At the r2SCAN level, Pd2Sc3Li (Fd-3m) shows a net magnetic moment of 0.0 μB/atom.